{"formula": "Ru impurity in the coherent twin boundary (Σ3 [11̄0](111) symmetric tilt) of FCC Rh", "case": "number of solute atoms per unit GB area = 1.33 nm⁻²", "xc": "RPBE", "remark": "the same calculation in r2SCAN missed its lab check; the solute's site lies off the boundary plane", "lowest segregation energy E_seg,min with respect to the most stable solute site in bulk Rh (negative if bound) [eV]": -0.02}